Ti2CN (P4/nmm) / r2SCAN / bulk modulus: 279 GPa
Sc2Hf5N8 (I4/mmm) / r2SCAN / density: 10.02 g/cm³ / energy above competing phases: 48 meV/atom / cohesive energy: 7.20 eV/atom / states at Fermi level: 0.13 per eV per atom
ScRhZrRuTe2 (P2_1/m) / r2SCAN / net magnetic moment: 0.00 μB per atom
Bi2SeS3 (Cmc2_1), (131)-oriented surface / r2SCAN+rVV10 / surface energy: 0.47 J/m²